crystal, symmetry, functional, result
KLiMgTe2, I-4m2, r2SCAN, crystallographic density D_x 3.47 g cm⁻³; energy relative to the most stable decomposition products -17 meV per atom; cohesive energy 2.95 eV/atom
CeNi2Ga, Pmma, r²SCAN+rVV10, crystallographic density D_x 8.29 g cm⁻³; energy relative to the most stable decomposition products 24 meV per atom; cohesive energy 4.79 eV/atom; N(E_F) 0.84 per eV per atom
AgMg2InSe4, Cm, r2SCAN, crystallographic density D_x 4.49 g cm⁻³; energy relative to the most stable decomposition products 26 meV per atom; cohesive energy 3.33 eV/atom
Ca8CoMn8Si7O32, Cm, HSE06, crystallographic density D_x 3.55 g cm⁻³; energy relative to the most stable decomposition products 23 meV per atom
Ti4MoTe4, I4/m, PBEsol, crystallographic density D_x 7.19 g cm⁻³; energy relative to the most stable decomposition products -7 meV per atom; N(E_F) 0.63 per eV per atom
La3Te4, I-43d, r2SCAN, crystallographic density D_x 6.72 g cm⁻³; energy relative to the most stable decomposition products 16 meV per atom; cohesive energy 4.84 eV/atom; N(E_F) 0.93 per eV per atom
Sr2Pt7Ga12, P-6, BEEF-vdW, crystallographic density D_x 10.15 g cm⁻³; energy relative to the most stable decomposition products 17 meV per atom; N(E_F) 0.32 per eV per atom
Tl2HgBr8, C2/m, r²SCAN+rVV10, crystallographic density D_x 5.96 g cm⁻³; energy relative to the most stable decomposition products 20 meV per atom; cohesive energy 2.12 eV/atom
Ti5VC4, C2/m, r2SCAN, crystallographic density D_x 4.79 g cm⁻³; N(E_F) 0.555 per eV per atom
BiAl(BO3)2, R-3, r2SCAN, crystallographic density D_x 5.77 g cm⁻³; energy relative to the most stable decomposition products 1 meV per atom; cohesive energy 5.99 eV/atom
Y11MoF36, P1, r2SCAN, crystallographic density D_x 5.30 g cm⁻³; energy relative to the most stable decomposition products 57 meV per atom; cohesive energy 5.99 eV/atom
LiBeN, P2_1/c, r²SCAN+rVV10, crystallographic density D_x 1.99 g cm⁻³; energy relative to the most stable decomposition products 6 meV per atom; cohesive energy 4.46 eV/atom